Crystal  Space group  System  Theory  Remark  Surface formation energy [J/m^2]
fluorite-type LuH$_2$  Fm$\bar{3}$m  (110) face, 3.5 Å slab  revPBE+D3(BJ)  doubtful: it includes the strain energy of another functional's geometry  1.6